Q: What does mBEEF give for orthorhombic In4NP2As (Pmm2)?
A: The electronic DOS in a window of about ±0.2 eV centered on the Fermi energy is 0.018 states/eV per atom.

Task: estimate the PET-OMat-S (machine-learned potential) result for trigonal HfZrSbAs (P-3m1).
Answer: compression modulus 109 GPa

Task: estimate the r²SCANh result for orthorhombic MgGa2SnN4 (Pmm2).
Answer: calculated E_gap 1.61 eV

Q: What does hybrid DFT (HSE06) give for monoclinic Mn4P3 (C2/m)?
A: The net magnetic moment μ is 1.46 μ_B/atom.